Fe1 Nb1 Se4 [Cm] by PBE+rVV10L → calculated E_gap 0.00 eV
Ga3 Zr1 [Pm3̄m] by r²SCAN (remark: doubtful) → density of states within about 0.2 eV of the Fermi energy 0.451 states/eV per atom, mean carrier speed at the Fermi energy 7.478 10⁵ m/s
ordered Mg₀.₈Zn₀.₂O [R3̄m], biaxial ε∥ = +3%, (101̄0) plane by PBE → harmonic mean of the directional hole effective masses 1.218 m0, elastic strain energy 16.52 meV per atom, half-trace of the in-plane stress tensor (compression negative) 8.450 GPa
C1 O1 Ti2 [P6̄m2] by PBE → volume 10.5 A^3/atom